Sn₃S₅Se in P3m1 | PBE | harmonic average of the effective mass of holes over crystal directions: 0.597 m₀
MnFe₂ in Fmmm, -1.6% biaxial strain parallel to (010) | PET-OMat-S (machine-learned potential) | average volume per atom: 11 Å^3/atom